First-principles data

| formula | symmetry | system | theory | remark | result |
|---|---|---|---|---|---|
| bare Ir(111) | - | C atom (bonded to 2 O and C) of intact adsorbed acetic acid, coverage 0.98 per nm² | r2SCAN on r2SCAN+rVV10 geometries | - | Bader charge of C (ground state) 1.57 e; Bader charge of C (with the core hole, counting its charge) 0.35 e; adsorbate's gain of Bader electrons with the core hole (which overstates the charge transfer) 0.87 |
| dried amorphous SiO2, with strained, exposed Si and 1.4 free OH per nm² | - | C atom (bonded to 3 H and O; one of 4 alike) of intact adsorbed Hf(OMe)4, coverage 0.69 per nm² | r2SCAN on r2SCAN+rVV10 geometries | one small patch, and a learned potential made the glass; the surface is metastable, as it has a lower form; at best metastable, as a reacted form is lower | Bader charge of C (ground state) 0.60 e; Bader charge of C (with the core hole, counting its charge) -0.53 e; adsorbate's gain of Bader electrons with the core hole (which overstates the charge transfer) 0.10; range of the initial-state C 1s shifts over the like atoms (highest less lowest) 0.50 eV |
| pristine monoclinic HfO$_{2}$(001) | - | C atom (bonded to H and 2 C) of intact adsorbed acetylacetone (enol), coverage 0.95 × 10¹⁴ cm⁻² | r2SCAN on r2SCAN+rVV10 geometries | the surface is metastable, as it has a lower form; at best metastable, as a reacted form is lower; a bond of the surface opens | Bader charge of C (ground state) 0.12 e; Bader charge of C (with the core hole, counting its charge) -1.24 e; adsorbate's gain of Bader electrons with the core hole (which overstates the charge transfer) 0.21 |
| adsorbate-free Mo(110) | - | C atom (bonded to H, N and C) of intact adsorbed pyridine, coverage 0.89 × 10¹⁴ cm⁻² | r2SCAN on r2SCAN+rVV10 geometries | - | Bader charge of C (ground state) 0.26 e; Bader charge of C (with the core hole, counting its charge) -0.81 e; adsorbate's gain of Bader electrons with the core hole (which overstates the charge transfer) 0.84 |
| 4H-SiC | No. 186 | F$_{\mathrm{C}}$–P$_{\mathrm{C}}$, 4H host, defect of charge +2 at the C site having 4 Si atoms 1.89 Å away | DFT-r2SCAN | - | Bader charge of C (one atom 3.1 Å from the defect's centre) -2.72 e; Bader charge of C (mean over 2 atoms 3.4 Å from the defect's centre) -2.71 e; Bader charge of Si (one atom 3.4 Å from the defect's centre) 2.16 e; Bader charge of Si (one atom 3.7 Å from the defect's centre) 2.65 e; Bader charge of C (one atom 3.8 Å from the defect's centre) -2.74 e; Bader charge of C (one atom 3.9 Å from the defect's centre) -2.74 e |
| Ru(0001) slab with H adatoms in threefold fcc sites at full monolayer coverage | - | C atom (in C11H24N3Zr, which has no bond to the surface; bonded to 3 H and N; C-N 1.45 Å; one of 5 alike) of reacted ZrCp(NMe2)3 (turned into C11H24N3Zr (with H from the slab, with no bond to the surface)), coverage 0.99 × 10¹⁴ cm⁻² | r2SCAN on r2SCAN+rVV10 geometries | other products may be lower; the hole is probably overscreened in this small cell; a charge-transfer final state, so the main line may lie higher | Bader charge of C (with the core hole, counting its charge) -0.80 e; adsorbate's gain of Bader electrons with the core hole (which overstates the charge transfer) 0.56 |
| Si$_{0.5}$Ge$_{0.5}$(100)-(2×1) with the dangling bond of every dimer atom saturated by one H | - | C atom (in CH3; bonded to 3 H, and to Si of the surface) of reacted CH2 (turned into CH3 (with H from the slab, on Si)), coverage 0.82 × 10¹⁴ cm⁻² | r2SCAN on r2SCAN+rVV10 geometries | one random arrangement of the alloy; other products may be lower | Bader charge of C (ground state) -0.70 e; Bader charge of C (with the core hole, counting its charge) -1.41 e; adsorbate's gain of Bader electrons with the core hole (which overstates the charge transfer) 0.29 |
| bare Al(111) | - | C atom (in C2H5Zn; bonded to 2 H, C and Zn) of reacted ZnEt2 (split into C2H5Zn (on Al) and C2H5 (on Al)), coverage 0.91 per nm² | r2SCAN on r2SCAN+rVV10 geometries | other products may be lower | Bader charge of C (ground state) -0.30 e; Bader charge of C (with the core hole, counting its charge) -1.12 e; adsorbate's gain of Bader electrons with the core hole (which overstates the charge transfer) 0.79 |
| bare MgO(100) | - | C atom (in C2H3O2; bonded to 3 H and C) of reacted acetic acid (split into C2H3O2 (on Mg) and H (on O)), coverage 0.71 per nm² | r2SCAN on r2SCAN+rVV10 geometries | other products may be lower | Bader charge of C (ground state) -0.05 e; Bader charge of C (with the core hole, counting its charge) -1.10 e; adsorbate's gain of Bader electrons with the core hole (which overstates the charge transfer) 0.08 |
| gaseous tetraethoxygermane (Ge(OEt)4) | - | C atom (bonded to 2 H, O and C; one of 4 alike), one molecule in free space | r2SCAN on r2SCAN+rVV10 geometries | - | Bader charge of C (ground state) 0.56 e; Bader charge of C (with the core hole, counting its charge) -0.56 e |
| clean (110)-oriented RuAl surface | - | C atom (bonded to H and 2 C, and to Ru of the surface; one of 2 alike) of intact adsorbed Pt(MeCp)Me3, coverage 1.00 × 10¹⁴ cm⁻² | r2SCAN on r2SCAN+rVV10 geometries | partly dissociated, with a bond stretched by over 18%; at best metastable, as a reacted form is lower | Bader charge of C (ground state) -0.11 e; Bader charge of C (with the core hole, counting its charge) -1.13 e; adsorbate's gain of Bader electrons with the core hole (which overstates the charge transfer) 0.87; range of the initial-state C 1s shifts over the like atoms (highest less lowest) 0.11 eV |
| clean β-Si$_{3}$N$_{4}$(0001) surface | - | C atom (bonded to 3 H and Al, and to Si of the surface; one of 2 alike) of intact adsorbed AlMe3, coverage 0.67 × 10¹⁴ cm⁻² | r2SCAN on r2SCAN+rVV10 geometries | the surface is metastable, as it has a lower form; at best metastable, as a reacted form is lower | Bader charge of C (ground state) -1.11 e; Bader charge of C (with the core hole, counting its charge) -1.60 e; adsorbate's gain of Bader electrons with the core hole (which overstates the charge transfer) 0.27; range of the initial-state C 1s shifts over the like atoms (highest less lowest) 0.06 eV |
| Si(100)-(2×1), with one H on each dimer atom | - | C atom (in C5H6F3O2; bonded to H and 2 C) of reacted trifluoroacetylacetone (enol) (turned into C5H6F3O2 (with H from the slab, on Si)), coverage 0.85 per nm² | r2SCAN on r2SCAN+rVV10 geometries | other products may be lower | Bader charge of C (ground state) -0.08 e; Bader charge of C (with the core hole, counting its charge) -1.23 e; adsorbate's gain of Bader electrons with the core hole (which overstates the charge transfer) 0.10 |
| pristine monoclinic ZrO$_{2}$($\bar{1}$11) | - | C atom (bonded to 3 H and O) of intact adsorbed MeOH, coverage 0.75 × 10¹⁴ cm⁻² | r2SCAN on r2SCAN+rVV10 geometries | - | Bader charge of C (ground state) 0.46 e; Bader charge of C (with the core hole, counting its charge) -0.60 e; adsorbate's gain of Bader electrons with the core hole (which overstates the charge transfer) 0.15 |
| bixbyite-phase In$_{2}$O$_{3}$(111) after hydroxylation, with 3.4 OH/nm² in bridging positions | - | C atom (in C6H18HfN3; bonded to 3 H and N; one of 6 alike) of the adsorbed product of the step O-H* + Hf(NMe2)4 → O-Hf(NMe2)3* + HNMe2, coverage 0.56 × 10¹⁴ cm⁻² | r2SCAN on r2SCAN+rVV10 geometries | the product may have lower forms | Bader charge of C (ground state) 0.34 e; Bader charge of C (with the core hole, counting its charge) -0.76 e; adsorbate's gain of Bader electrons with the core hole (which overstates the charge transfer) 0.12; range of the initial-state C 1s shifts over the like atoms (highest less lowest) 0.28 eV |
| amorphous InGaZnO4 with 6.9 OH per nm² | - | C atom (in C6H15O3Si; bonded to 2 H, O and C; C-O 1.44 Å, C-C 1.51 Å; one of 2 alike) of the adsorbed product of the step O-H* + Si(OEt)4 → O-Si(OEt)3* + EtOH, coverage 0.86 per nm² | r2SCAN on r2SCAN+rVV10 geometries | one small patch, and a learned potential made the glass; the surface is metastable, as it has a lower form; the product may have lower forms | Bader charge of C (ground state) 0.49 e; Bader charge of C (with the core hole, counting its charge) -0.57 e; adsorbate's gain of Bader electrons with the core hole (which overstates the charge transfer) 0.10; range of the initial-state C 1s shifts over the like atoms (highest less lowest) 0.10 eV |
| bare TiN(100) | - | C atom (bonded to 3 H and Si; one of 3 alike) of intact adsorbed SiMe3(NMe2), coverage 0.86 per nm² | r2SCAN on r2SCAN+rVV10 geometries | the hole is probably overscreened in this small cell | Bader charge of C (with the core hole, counting its charge) -1.50 e; adsorbate's gain of Bader electrons with the core hole (which overstates the charge transfer) 0.56 |
| alpha-Al2O3 | R-3c | C on O's site next to Ga on Al's site, charge -2, atom: C with 1 Ga at 1.86 Å and 4 Al at 1.88 to 2.01 Å, part of the defect | DFT-r2SCAN | - | Bader charge of C (ground state) -2.59 e |
| bare, unpassivated (001) surface of the C54 polymorph of TiSi$_{2}$ | - | C atom (bonded to 3 H and N; one of 2 alike) of intact adsorbed SiMe3(NMe2), coverage 0.64 × 10¹⁴ cm⁻² | r2SCAN on r2SCAN+rVV10 geometries | the thin slab distorts; the surface is metastable, as it has a lower form; a bond of the surface opens | Bader charge of C (ground state) 0.27 e; Bader charge of C (with the core hole, counting its charge) -0.83 e; adsorbate's gain of Bader electrons with the core hole (which overstates the charge transfer) 0.31; range of the initial-state C 1s shifts over the like atoms (highest less lowest) 0.06 eV |
| adsorbate-free W(110) | - | C atom (bonded to H, 2 C and Ru, and to W of the surface) of intact adsorbed RuCp2, coverage 0.88 × 10¹⁴ cm⁻² | r2SCAN on r2SCAN+rVV10 geometries | partly dissociated, with a bond stretched by over 18% | Bader charge of C (ground state) -0.35 e; Bader charge of C (with the core hole, counting its charge) -1.23 e; adsorbate's gain of Bader electrons with the core hole (which overstates the charge transfer) 0.82 |
| bare CoSi$_{2}$(111) slab whose topmost trilayer is Si–Co–Si | - | C atom (bonded to 2 H and 2 C) of intact adsorbed CpH, coverage 0.91 × 10¹⁴ cm⁻² | r2SCAN on r2SCAN+rVV10 geometries | - | Bader charge of C (ground state) -0.01 e; Bader charge of C (with the core hole, counting its charge) -1.03 e; adsorbate's gain of Bader electrons with the core hole (which overstates the charge transfer) 0.59 |
| clean, distorted cubic TaN(100) surface | - | C atom (in C6H15NSi; bonded to 3 H and C; one of 4 alike) of reacted SiH3(NiPr2) (split into C6H16NSi (on N and Ta) and H (on Ta)), coverage 0.65 × 10¹⁴ cm⁻² | r2SCAN on r2SCAN+rVV10 geometries | the thin slab distorts; the surface is metastable, as it has a lower form; other products may be lower; the hole is probably overscreened in this small cell | Bader charge of C (with the core hole, counting its charge) -1.09 e; adsorbate's gain of Bader electrons with the core hole (which overstates the charge transfer) 0.44 |
| gaseous tris(isopropylcyclopentadienyl)lanthanum (La(iPrCp)3) | - | C atom (bonded to H, 2 C and La; C-C 1.41 Å, C-La 2.83 Å; one of 6 alike), one molecule in free space | r2SCAN on r2SCAN+rVV10 geometries | - | Bader charge of C (ground state) -0.17 e; Bader charge of C (with the core hole, counting its charge) -1.30 e; range of the initial-state C 1s shifts over the like atoms (highest less lowest) 0.08 eV |